Computed values

GaAs, As$_{Ga}$-B$_{Ga}$ associate, charge +1, spin 1/2, about Cs symmetry, nucleus: As with 4 As at 2.49 to 2.65 Å, part of the defect, 2.65 Å from the atom with the most spin; PBEsol on HSE06 geometries (remark: the isotropic part lacks core polarization; in a test radical the isotropic part was over 25% off the all-electron value); ⁷⁵As isotropic hfcc: 2067 MHz; b(⁷⁵As) (anisotropic hf term, A∥ = a + 2b): -8.22 MHz